{"formula": "monoclinic Zr₃MoSe₂Te₆", "sg": "P2/m", "xc": "LDA", "electronic density of states near the Fermi level (within about 0.4 eV) [states/eV per atom]": 0.577}
{"formula": "triclinic C₈H₆N₂O₂Te₄", "sg": "P1̄", "case": "(010) in-plane biaxial strain of +1.5%", "xc": "r²SCAN+D3(BJ)+SOC", "electronic density of states near the Fermi level (within about 0.4 eV) [states/eV per atom]": 0.088}
{"formula": "rhombohedral Al₁₃C₂", "sg": "R3̄m", "xc": "HSE06", "electronic density of states near the Fermi level (within about 0.4 eV) [states/eV per atom]": 0.290, "Hill shear modulus [GPa]": 23.98, "Young's modulus E in the Hill approximation [GPa]": 64.75, "C11 [GPa]": 97.36, "C12 [GPa]": 53.71, "C13 [GPa]": 54.12}
{"formula": "orthorhombic IrC₄N₂H₄Br₂", "sg": "Cmmm", "xc": "rVV10", "remark": "doubtful: a missing or small moment may come from starting with too little spin, or none", "electronic density of states near the Fermi level (within about 0.4 eV) [states/eV per atom]": 0.248}
{"formula": "cubic TiNb₁₅", "sg": "Pm3̄m", "case": "(110) in-plane biaxial strain of +2.4%", "xc": "r²SCAN+D3(BJ)-ATM", "electronic density of states near the Fermi level (within about 0.4 eV) [states/eV per atom]": 1.342, "elastic strain energy [meV/atom]": 6.567, "average in-plane stress (σxx + σyy)/2 (tensile > 0) [GPa]": 1.916}
{"formula": "triclinic W₂Rh₂CoAl₅", "sg": "P1", "case": "atomic ordering with P1 symmetry", "xc": "HSE06", "electronic density of states near the Fermi level (within about 0.4 eV) [states/eV per atom]": 0.299}
{"formula": "orthorhombic IrCo₆Ag₅", "sg": "Cmmm", "xc": "HSE12", "electronic density of states near the Fermi level (within about 0.4 eV) [states/eV per atom]": 0.243, "spin polarisation in the vicinity of the Fermi level [%]": -22.97, "largest atomic spin magnetic moment [Bohr magnetons]": 2.168}
{"formula": "Cu2SnTe3", "sg": "Cc", "case": "P1 order", "xc": "WC", "electronic density of states near the Fermi level (within about 0.4 eV) [states/eV per atom]": 0.281}
{"formula": "Fe2Ru9Cu", "sg": "P4/mmm", "case": "-1.5% biaxial strain in the (001) plane", "xc": "PBEsol", "electronic density of states near the Fermi level (within about 0.4 eV) [states/eV per atom]": 1.146, "largest atomic spin magnetic moment [Bohr magnetons]": 0.001, "elastic strain energy [meV/atom]": 7.417, "average in-plane stress (σxx + σyy)/2 (tensile > 0) [GPa]": -6.651}
{"formula": "trigonal Hf₂Zr₂NbS₁₀", "sg": "P3m1", "case": "under an applied pressure of 0.5 GPa", "xc": "r²SCAN+D3(BJ)", "electronic density of states near the Fermi level (within about 0.4 eV) [states/eV per atom]": 0.192}
{"formula": "orthorhombic TiNbAl₆", "sg": "Cmme", "case": "under an applied pressure of 8 GPa", "xc": "rev-vdW-DF2", "electronic density of states near the Fermi level (within about 0.4 eV) [states/eV per atom]": 0.302}
{"formula": "C12H16Cl2AuN4O2", "sg": "P-1", "case": "-1.6% biaxial strain in the (001) plane", "xc": "rVV10", "remark": "doubtful: the average over energy may be far from the value at the Fermi level itself, and can even change the other way", "electronic density of states near the Fermi level (within about 0.4 eV) [states/eV per atom]": 0.073}
{"formula": "orthorhombic BaZn₂", "sg": "Imma", "xc": "rVV10", "electronic density of states near the Fermi level (within about 0.4 eV) [states/eV per atom]": 0.689}
{"formula": "orthorhombic V₂TaNbO₈", "sg": "Pnc2", "case": "under an applied pressure of 12 GPa", "xc": "WC", "electronic density of states near the Fermi level (within about 0.4 eV) [states/eV per atom]": 0.324, "spin polarisation in the vicinity of the Fermi level [%]": 62.02, "largest atomic spin magnetic moment [Bohr magnetons]": 1.573}
{"formula": "orthorhombic PbBi₃O₇", "sg": "C222₁", "xc": "r²SCAN", "remark": "doubtful: the average over energy may be far from the value at the Fermi level itself, and can even change the other way", "electronic density of states near the Fermi level (within about 0.4 eV) [states/eV per atom]": 0.286}
{"formula": "triclinic Cr₄SbP₇", "sg": "P1", "case": "under an applied pressure of 10 GPa", "xc": "r²SCAN", "electronic density of states near the Fermi level (within about 0.4 eV) [states/eV per atom]": 0.349}
{"formula": "orthorhombic In₇Pb₅", "sg": "Pmm2", "case": "(001) in-plane biaxial strain of +2.25%", "xc": "PBEsol", "electronic density of states near the Fermi level (within about 0.4 eV) [states/eV per atom]": 0.487, "average in-plane stress (σxx + σyy)/2 (tensile > 0) [GPa]": 0.590}
{"formula": "monoclinic WNb₃S₇Te", "sg": "Pm", "case": "(001) in-plane biaxial strain of +2.4%", "xc": "vdW-DF-C09", "electronic density of states near the Fermi level (within about 0.4 eV) [states/eV per atom]": 0.610}
{"formula": "hexagonal ZrMn₆GaPb₅", "sg": "P6̄m2", "xc": "HSE12s", "remark": "not the ground state", "electronic density of states near the Fermi level (within about 0.4 eV) [states/eV per atom]": 0.415, "spin polarisation in the vicinity of the Fermi level [%]": -20.08, "largest atomic spin magnetic moment [Bohr magnetons]": 4.502}
{"formula": "TaVS4", "sg": "C2/m", "xc": "vdW-DF2", "electronic density of states near the Fermi level (within about 0.4 eV) [states/eV per atom]": 0.450, "spin polarisation in the vicinity of the Fermi level [%]": -29.65, "largest atomic spin magnetic moment [Bohr magnetons]": 1.111}
{"formula": "monoclinic Au₂InSb", "sg": "P2₁/m", "case": "P21/m-ordered, unlike-pair fraction 60%", "xc": "r²SCAN", "electronic density of states near the Fermi level (within about 0.4 eV) [states/eV per atom]": 0.400}
{"formula": "Zr2Ni12Si7", "sg": "P-3", "case": "-3.6% biaxial strain in the (11-20) plane, other dimensions held", "xc": "HSEsol", "electronic density of states near the Fermi level (within about 0.4 eV) [states/eV per atom]": 0.332}
{"formula": "orthorhombic Pt₂CoPdNi₄Si₄", "sg": "Pmm2", "xc": "PBEsol", "electronic density of states near the Fermi level (within about 0.4 eV) [states/eV per atom]": 0.350, "energy relative to the I4mm ordering [meV/atom]": -8.476}
{"formula": "TiNi3Si2", "sg": "C2/m", "case": "on the lattice of ZrNi3Si2", "xc": "r²SCAN", "electronic density of states near the Fermi level (within about 0.4 eV) [states/eV per atom]": 0.655}